DFT results

crystal; space group; case; method; remark; result
W5Ta; P4/mmm; -1% biaxial strain in the (001) plane; r2SCAN; -; theoretical band gap 0.00 eV
MoSc2O6; #121; same cell size and shape as Lu2MoO6; r2SCAN; -; bulk modulus 92 GPa
CsSiH; #11; -; r2SCAN; -; electron effective mass 0.33 m_e
In3AlNAs3; P3m1; -; SevenNet-0 (machine-learned potential); -; formation energy -0.07 eV/atom
BiCd2PO6; #36; -; r2SCAN; -; volume 13.5 Å³/atom
AlGaPSb; #156; [0001], [11-20] shear strain component = +1.12%; PET-MAD-S 1.6 (machine-learned potential); -; lowest optical phonon at the zone centre (negative if imaginary) 61.87 cm⁻¹
Al3Ag; #194; -; r2SCAN; -; volume 17.9 Å³/atom
TaCd2N3; #12; +0.8% strain applied along the [100] axis; PBEsol; -; volume 12.4 Å³/atom
SiP; #186; -; OFR2; -; "density of states within about 0.2 eV of the Fermi level 0.285 states/eV per atom; mean Fermi velocity 7.737 10⁵ m/s"
SrSi4O9; #188; same cell size and shape as BaSi4O9; r2SCAN; -; "shear modulus (Hill average) 74.60 GPa; Young's modulus (Hill average) 187.7 GPa; elastic constant C11 216.6 GPa; elastic constant C12 58.75 GPa; elastic constant C13 82.79 GPa"
VTa7C4; #6; -; vdW-DF2; doubtful: it includes the strain energy of another functional's geometry; formation energy -0.52 eV/atom
calcite-type YbBO3; -; -; HSEsol; 4f levels left out; theoretical band gap 7.05 eV